Within r2SCAN on HSE06 geometries, the Si(Zr)–C(O) pair in monoclinic ZrO₂ (P2₁/c) (charge +3, spin 1/2, on the O site with 3 Zr at a mean 2.09 Å, about C1 symmetry, nucleus: O with 1 Si at 1.74 Å and 3 Zr at 2.21 to 2.46 Å, 2.63 Å from the atom with the most spin) (remark: in a test radical the isotropic part was over 25% off the all-electron value) is found to have an isotropic hyperfine parameter a for ¹⁷O of -9.34 MHz and an anisotropic ¹⁷O hyperfine coupling constant b (A∥ = a + 2b) of -3.06 MHz. The Zr(Hf)–Y(Hf) pair in monoclinic HfO₂ (P2₁/c) (charge +1, spin 1, about C1 symmetry, nucleus: O with 2 Hf at 2.10 to 2.12 Å, 1 Y at 2.25 Å and 1 O at 2.27 Å, 2.65 Å from the atom with the most spin) was studied in DD-PBE0 on HSE06 geometries, where its isotropic hyperfine parameter a for ¹⁷O equals -30.0 MHz, its anisotropic ¹⁷O hyperfine coupling constant b (A∥ = a + 2b) equals -38.2 MHz, its ¹⁷O quadrupole coupling constant equals -8.80 MHz and its spin-up minus spin-down electron count in the atom's Voronoi cell equals 0.488 electrons. Within PBEsol on HSE06 geometries, the Taᵢ defect in corundum (Al₂O₃) (charge -1, spin 1, about C1 symmetry, nucleus: O with 4 Al at 1.83 to 1.98 Å, 3.28 Å from the atom with the most spin) (remark: this charge is never the stable one; the ground state is unsure) is found to have an isotropic hyperfine parameter a for ¹⁷O of -9.39 MHz, an anisotropic ¹⁷O hyperfine coupling constant b (A∥ = a + 2b) of -1.49 MHz, a ¹⁷O quadrupole coupling constant of 2.02 MHz and a spin-up minus spin-down electron count in the atom's Voronoi cell of 0.026 electrons. A substitutional vanadium impurity at the Ga site in monoclinic Ga₂O₃ (charge +1, spin 1/2, on the Ga site with 6 O at a mean 2.00 Å, about Cs symmetry, nucleus: O with 1 V at 1.87 Å and 2 Ga at 1.89 Å, 1.87 Å from the atom with the most spin) was studied in DD-PBE0 on HSE06 geometries, where its isotropic hyperfine parameter a for ¹⁷O equals 6.14 MHz, its anisotropic ¹⁷O hyperfine coupling constant b (A∥ = a + 2b) equals 1.62 MHz, its ¹⁷O quadrupole coupling constant equals 4.84 MHz and its spin-up minus spin-down electron count in the atom's Voronoi cell equals -0.022 electrons. Within r2SCAN on HSE06 geometries, the Mg(Zn)–Li(Zn) pair in InGaZnO₄ (P2/m) (Ga and Zn ordered in rows, charge +1, spin 1, about Cs symmetry, nucleus: O with 1 Ga at 1.92 Å, 1 Li at 1.99 Å and 1 Zn at 2.04 Å, with the most spin, mean of 2 alike) (remark: in a test radical the isotropic part was over 25% off the all-electron value) is found to have an isotropic hyperfine parameter a for ¹⁷O of -47.0 MHz and an anisotropic ¹⁷O hyperfine coupling constant b (A∥ = a + 2b) of -56.7 MHz. Al on Si's site next to Sn on Si's site in alpha-quartz SiO2 (P3221) (charge +1, spin 1, about C1 symmetry, nucleus: O with 2 Si at 1.59 to 1.64 Å, 4.72 Å from the atom with the most spin) was studied in r2SCAN on HSE06 geometries (remark: HSE06, which gave the structure, may spread the hole too far; in a test radical the isotropic part was over 25% off the all-electron value), where its isotropic hyperfine parameter a for ¹⁷O equals -7.92 MHz and its anisotropic ¹⁷O hyperfine coupling constant b (A∥ = a + 2b) equals -8.30 MHz. Within HSE06, the Co(Ti) defect in antiferrodistortive SrTiO₃ (charge +1, spin 1, about C1 symmetry, nucleus: O with 1 Co at 1.86 Å, 1 Ti at 2.11 Å and 3 Sr at 2.65 to 2.75 Å, 1.86 Å from the atom with the most spin) (remark: a lower, rearranged state exists; some of the distortion may be the host's own) is found to have an isotropic hyperfine parameter a for ¹⁷O of -3.06 MHz, an anisotropic ¹⁷O hyperfine coupling constant b (A∥ = a + 2b) of 11.6 MHz, a ¹⁷O quadrupole coupling constant of -10.5 MHz, an electric field gradient asymmetry parameter of 0.05, a spin-up minus spin-down electron count in the atom's Voronoi cell of -0.128 electrons and a site-projected net spin of s character (PAW sphere) of -0.001 electrons. Zr on Y's site next to a vacancy of Y in cubic Y2O3 (Ia-3) (charge -1, spin 1/2, on the Y site with 6 O at a mean 2.28 Å and the Y site with 6 O at a mean 2.28 Å, about C1 symmetry, nucleus: O with 3 Y at 2.15 to 2.20 Å, 3.19 Å from the atom with the most spin) was studied in r2SCAN on HSE06 geometries (remark: this charge is never the stable one; in a test radical the isotropic part was over 25% off the all-electron value), where its isotropic hyperfine parameter a for ¹⁷O equals -6.07 MHz and its anisotropic ¹⁷O hyperfine coupling constant b (A∥ = a + 2b) equals -6.93 MHz. The Mg(In)–Mg(In) pair in bixbyite In₂O₃ (charge -1, spin 1/2, on the In site with 6 O at a mean 2.18 Å and the In site with 6 O at a mean 2.19 Å, about C1 symmetry, nucleus: O with 1 Mg at 2.10 Å and 3 In at 2.17 to 2.24 Å, 2.62 Å from the atom with the most spin) was studied in HSE06 (remark: this charge is never the stable one), where its isotropic hyperfine parameter a for ¹⁷O equals -18.8 MHz, its anisotropic ¹⁷O hyperfine coupling constant b (A∥ = a + 2b) equals -15.2 MHz, its ¹⁷O quadrupole coupling constant equals 1.27 MHz, its electric field gradient asymmetry parameter equals 0.40, its spin-up minus spin-down electron count in the atom's Voronoi cell equals 0.087 electrons and its site-projected net spin of s character (PAW sphere) equals 0.003 electrons. Within DD-PBE0 on HSE06 geometries, the Cr(Hf) defect in HfZrO₄ (Pc) (polar orthorhombic phase, Hf and Zr in alternate (001) planes, charge +1, spin 1/2, about C1 symmetry, nucleus: O with 1 Cr at 1.83 Å, 1 Hf at 2.09 Å and 1 Zr at 2.24 Å, 1.83 Å from the atom with the most spin) (remark: may be spin-contaminated) is found to have an isotropic hyperfine parameter a for ¹⁷O of 3.90 MHz, an anisotropic ¹⁷O hyperfine coupling constant b (A∥ = a + 2b) of -5.48 MHz, a ¹⁷O quadrupole coupling constant of -3.90 MHz and a spin-up minus spin-down electron count in the atom's Voronoi cell of 0.001 electrons. Within r2SCAN on HSE06 geometries, the Ga(Ti)–Ga(Ti) pair in rutile (TiO₂) (charge -1, spin 1/2, about C2 symmetry, nucleus: O with 2 Ga at 2.04 Å and 1 Ti at 2.16 Å, with the most spin) (remark: this charge is never the stable one; in a test radical the isotropic part was over 25% off the all-electron value) is found to have an isotropic hyperfine parameter a for ¹⁷O of -98.5 MHz and an anisotropic ¹⁷O hyperfine coupling constant b (A∥ = a + 2b) of -119 MHz. O on N's site next to Zr on Al's site in wurtzite AlN (P63mc) (charge +1, spin 1/2, about Cs symmetry, nucleus: O with 3 Al at 1.88 to 1.92 Å and 1 Zr at 2.20 Å, part of the defect, 2.2 Å from the atom with the most spin) was studied in HSE06, where its isotropic hyperfine parameter a for ¹⁷O equals -6.11 MHz, its anisotropic ¹⁷O hyperfine coupling constant b (A∥ = a + 2b) equals -5.96 MHz, its ¹⁷O quadrupole coupling constant equals 1.64 MHz, its electric field gradient asymmetry parameter equals 0.72, its spin-up minus spin-down electron count in the atom's Voronoi cell equals 0.066 electrons and its site-projected net spin of s character (PAW sphere) equals 0.001 electrons. In on Sn's site next to In on Sn's site in rutile SnO2 (P42/mnm) (charge +1, spin 3/2, about C1 symmetry, nucleus: O with 2 Sn at 2.16 to 2.18 Å and 1 In at 2.30 Å, 3.37 Å from the atom with the most spin) was studied in HSE06 (remark: a lower, rearranged state exists; a state with opposed spins is lower; the ground state is unsure), where its isotropic hyperfine parameter a for ¹⁷O equals -17.1 MHz, its anisotropic ¹⁷O hyperfine coupling constant b (A∥ = a + 2b) equals -43.9 MHz, its ¹⁷O quadrupole coupling constant equals -13.7 MHz, its electric field gradient asymmetry parameter equals 0.25, its spin-up minus spin-down electron count in the atom's Voronoi cell equals 0.902 electrons and its site-projected net spin of s character (PAW sphere) equals 0.013 electrons. A substitutional vanadium impurity at the Mg site in MgO (Fm3̄m) (charge +2, spin 1/2, about D4h symmetry, nucleus: O with 1 V at 1.90 Å and 5 Mg at 2.16 to 2.37 Å, 1.9 Å from the atom with the most spin, mean of 2 alike) was studied in r2SCAN on HSE06 geometries (remark: in a test radical the isotropic part was over 25% off the all-electron value), where its isotropic hyperfine parameter a for ¹⁷O equals 3.81 MHz and its anisotropic ¹⁷O hyperfine coupling constant b (A∥ = a + 2b) equals -0.23 MHz. F on O's site next to F on O's site in ZrSiO4 (I41/amd) (charge +1, spin 1/2, about C2 symmetry, nucleus: O with 1 Si at 1.64 Å and 2 Zr at 2.14 to 2.33 Å, 2.33 Å from the atom with the most spin, mean of 2 alike) was studied in HSE06 (remark: this charge is never the stable one), where its isotropic hyperfine parameter a for ¹⁷O equals 0.93 MHz, its anisotropic ¹⁷O hyperfine coupling constant b (A∥ = a + 2b) equals -1.02 MHz, its ¹⁷O quadrupole coupling constant equals -3.11 MHz, its electric field gradient asymmetry parameter equals 0.82 and its spin-up minus spin-down electron count in the atom's Voronoi cell equals 0.014 electrons.